Simulation summary

## Ba2Br5PSr2 [Immm, No. 71]
LDA results
remark: doubtful: it includes the strain energy of another functional's geometry
energy of mixing ΔE_mix (reference states: Sr4PBr5 and Ba4PBr5, both in space group C2/m): -20.95 meV/atom